DFT results

According to rev-vdW-DF2, the atomic F adsorbate on the Mo(110) slab (5.3 F/nm² adlayer (3 per cell), weakest-bound atom in its most stable position, in the presence of the other adatoms) has a height of F relative to the top atomic plane of the clean surface of 1.52 Å, a distance between F and the closest Mo atom of 2.13 Å, a distance from F to its nearest F neighbor in the adlayer of 3.13 Å and a Bader charge on F of -0.73 e.
According to HSE06-D3(BJ)//r²SCAN+rVV10, MoOCl4 adsorbed on a full inhibitor layer of ethanol (bound by EtOH + OH* → C2H5O* + H2O; 5.4 per nm²) on amorphous Al2O3 with 7.2 OH per nm² (1.11 nm² cell) (remark: not checked against measurements; one patch of a glass that a learned potential made; the slab has a lower form) has an energy change on adsorption of the intact molecule (negative if bound) of -0.52 eV.
At the r²SCAN ΔSCF on r²SCAN+rVV10 geometries level, a surface Hf atom (bonded to 4 O and 3 Cl; 2.1 Å below the surface's top heavy atom; one of 3 alike) of chlorinated monoclinic HfO2(-111), with 2.3 terminal Cl and 6.9 bridging Cl per nm² (remark: its lab check passed, but had no case like this; less sure for a transition metal in a compound) shows a Hf 4f7/2 binding energy shift relative to the substrate peak of 0.15 eV, a Hf 4f7/2 XPS shift due to initial-state effects, measured from the substrate's own peak of 0.12 eV and a final-state contribution to the Hf 4f7/2 core-level shift relative to the substrate peak of 0.03 eV.
According to optB88-vdW//r²SCAN+rVV10, the reaction O-H* + Hf(OiPr)4 → O-Hf(OiPr)3* + iPrOH (Hf(OiPr)4 = tetraisopropoxohafnium) on Cu2O(100) surface bearing 5.6 bridging OH groups per nm², representing the native oxide of copper (1.43 nm² of surface per supercell) (remark: r2SCAN+rVV10 missed its lab check on barriers; crowded by its periodic images; includes a rearrangement of the surface) has a barrier height measured from the adsorbed state of 0.15 eV.
At the transition-state theory on PBE0-D3(BJ) level, the gas-phase reaction Rh(MeCp)(chd) + NH3 → Rh(NH2)(chd) + MeCpH (chd: 1,3-cyclohexadiene) (remark: not checked against measurements; the saddle lies below the separated products; the barrier from the reactants' complex may be much higher) shows a log10(k′/s⁻¹), with k′ the pseudo-first-order rate constant at 100 Pa co-reactant and 200 °C of -14.5, a log10(k′/s⁻¹), with k′ the pseudo-first-order rate constant at 100 Pa co-reactant and 300 °C of -11.6 and a log10(k′/s⁻¹), with k′ the pseudo-first-order rate constant at 100 Pa co-reactant and 400 °C of -9.5.
According to HSE06 on r²SCAN geometries, an O atom (bonded to 2 In, 1 Ga and 1 Zn; 2.75 Å from the defect) at interstitial H (charge -1; as H on metal; nearest metals In at 1.9 Å, In at 2.0 Å, In at 2.2 Å, Zn at 2.9 Å and In at 3.5 Å) in a-InGaZnO (In:Ga:Zn = 5:1:6) (remark: such values missed their lab check; a learned potential made the glass; usually not the lowest form at this charge; includes a lasting rearrangement of the glass) has a ¹⁷O QCC (C_Q) of 1.99 MHz.
At the rev-vdW-DF2//r²SCAN+rVV10 level, SiH2(NMe2)2 adsorbed on bare anatase TiO2(101) (coverage 0.86 per nm², intact) (remark: not checked against measurements; partly dissociated, with a bond stretched by over 18%) shows a ΔE_ads (negative means binding) of -1.30 eV.
At the HSE06//r²SCAN+rVV10 level, (0001)-oriented α-quartz SiO2 taken from a bare surface of siloxane bridges to a loading of 1.4 adsorbed HCl per nm² (periodic surface cell, 1.44 nm² in area) (remark: a rebuilt layer, which a real surface needn't reach) shows an E_VBM − E_vac for the upper half of the slab of -9.27 eV and a conduction band minimum of the slab's upper half relative to vacuum of -1.28 eV.
At the PBEsol ΔSCF on r²SCAN+rVV10 geometries level, a surface Ru atom (bonded to H, 6 Al and 4 Ru, and to P of the adsorbate; 0.1 Å above the adsorbate-free surface's top heavy atom; one of 2 alike) beside reacted PH3 (split into HP (on Ru) and 2 × H (on Ru)) on bare RuAl(110) (coverage 1.00 per nm²) (remark: its lab check passed, but had no case like this; other products may be lower) shows a Ru 3d5/2 binding energy shift relative to the substrate peak of 0.49 eV.
According to LAK on r²SCAN geometries, a Zn atom (neighbours O at 1.97, 2.04 and 2.06 Å; nearest metal Zn at 2.74 Å; 1.7 Å from the defect) with the most spin in its sphere at an O vacancy (charge +1; the missing O was bonded to 1 In and 3 Zn; nearest metals Zn at 1.7 Å, Zn at 1.7 Å, Zn at 1.9 Å, In at 2.4 Å and Ga at 3.6 Å) in a-InGaZnO (In:Ga:Zn = 1:1:4) (remark: a learned potential made the glass; this form is never the stable one in HSE06) has an integrated s spin density within the atom's PAW sphere of 0.066 electrons, a p-orbital spin population in the atom's PAW sphere of 0.046 electrons and an atomic d spin population ρd within the PAW radius of -0.003 electrons.
At the r²SCAN + SOC + Boltzmann transport with a constant mean free path level, Y4RuCd (F-43m) (r2SCAN-relaxed structure) (remark: the same calculation in r2SCAN missed its lab check) shows an ordinary RH (295 K, B → 0) of 1.81 ×10⁻¹⁰ m³/C.
At the r²SCAN on HSE06 geometries level, O on N's site next to a vacancy of N in Si2N2O (Cmc21) (charge +1, spin 1/2, about C1 symmetry, nucleus: O with 2 Si at 1.62 to 1.65 Å, 3.94 Å from the atom with the most spin) (remark: this charge is never the stable one) shows an electric quadrupole interaction constant eQV_zz/h of O-17 of -5.32 MHz and an integrated spin magnetization in the atom's Voronoi volume of 0.019 electrons.
According to rev-vdW-DF2, Zr-substituted Al3Sc(111) (one Al replaced in the terminating Al/Sc plane) has a height of Zr relative to the top atomic plane of the clean surface of 0.12 Å, a Zr offset from the lattice site of 0.13 Å, a distance between Zr and the closest Sc atom of 2.93 Å, a distance between Zr and the closest Al atom of 2.95 Å, a Bader charge on Zr of 0.44 e and a largest shift in a host atom's position of 0.09 Å.
According to ωB97M-V/SMD//B3LYP-D4 with 12 explicit outer waters plus a DLPNO-CCSD(T) correction found without them, the aqueous equilibrium [GaF3(H2O)3] ⇌ [GaF3(OH)(H2O)2]⁻ + H⁺ (remark: the same calculation in ωB97M-V/SMD missed its lab check; the method's mean absolute error on like measurements is 1.9 log units) has a pKa value at 25 °C of 9.5.
According to ωB97M-V/SMD//B3LYP-D4 with 12 explicit outer waters, the aqueous equilibrium [Zr(H2O)8]⁴⁺ + F⁻ ⇌ [ZrF(H2O)7]³⁺ + H2O (remark: this method missed its lab check; the method's mean absolute error on like measurements is 1.8 log units) has a log10 K_assoc at T = 25 °C of 10.4 and a ΔG°_rxn(25 °C) of -59.6 kJ/mol.
At the PBEsol level, La3Ni2B2N3 (I4/mmm) (r2SCAN structure) shows a ρ₀λ product along a (constant mean free path approximation) of 11.3 ×10⁻¹⁶ Ω m², a product of bulk resistivity and electron mean free path for current along c, with constant mean free path of 32.2 ×10⁻¹⁶ Ω m² and a resistivity-mean free path product ρλ in the constant-λ approximation (from the orientationally averaged conductivity) of 14.5 ×10⁻¹⁶ Ω m².